First-principles data

crystal & symmetry & case & method & result \\
\hline
KTlPb2Cl6 & R3, no. 146 & +3% biaxial strain in the (10-10) plane, other dimensions held & LDA & strain energy E_s 7.325 meV/atom; average in-plane stress (tensile positive) 1.258 GPa \\
lanthanum lutetium oxide (LaLuO3) & Pmn21, no. 31 & - & MACE-MPA-0+D3(BJ) (machine-learned potential) & average volume per atom 13.7 Å3/atom \\